Computed values

Formula & Case & Functional & Remark & Result \\
\hline
palladium replacing one host atom in the outermost plane of the molybdenum (100) surface & - & BEEF-vdW on rescaled rev-vdW-DF2 geometries & the same calculation in rev-vdW-DF2 missed its lab check on pure metals & E$_{sub}$ (Pd replacing Mo, solid Pd and Mo as references) -1.26 eV; segregation energy ΔE$_{seg}$ referenced to a like site 4.6 Å beneath the surface (negative values favour this site) -2.15 eV \\
clean (001) face of ZrO$_2$ in the monoclinic phase & etch step HCl(g) → Cl (on 2 Zr) + H (on 1 O), with the surface's O-Zr formed (HCl splitting its H-Cl bond, starting over Zr and O), lateral cell size: 1.07 nm² & r2SCAN+rVV10 & not checked against measurements; the surface is metastable, as it has a lower form & energy change on forming the product from the separated reactants -1.69 eV \\
O vacancy close to an interface in the HfO$_2$:La/SiO$_2$/Si(001) stack & 4.8 Å into the amorphous HfO2 from interface 2, the first interface of SiO2 with HfO2, total charge 0, reaction: the O vacancy + H2 → 2 H on its cations & HSE06 hybrid DFT & one path at one site in one model; not checked against measurements & ΔE$_{TS}$ vs. neutral site + H$_2$(g) 0.33 eV; formation energy of the final state from the neutral site and gas-phase H$_2$ -2.04 eV \\
reaction Al(N(CH3)2)2(acac)* → Al(N(CH3)2)(acac)* + N(CH3)2* on Al-terminated Ni2Al3(10-11) & acac: acetylacetonate & r2SCAN+rVV10//rev-vdW-DF2 & the same calculation in rev-vdW-DF2 missed its lab check & transition-state energy relative to the adsorbed reactant 0.63 eV; transition-state energy referenced to the vapor-phase reactant -3.22 eV \\